According to DFT (r2SCAN), SrCrHO2 (P4/mmm) has a total magnetic moment per atom of 0.0 Bohr magnetons per atom.